- rhombohedral Bi2Te3 (space group R-3m), Cr on Bi's site: r²SCAN+rVV10 Bader charge of the Cr atom (defect charge 0) 1.05 e, Bader charge of the Cr atom (defect charge -1) 0.96 e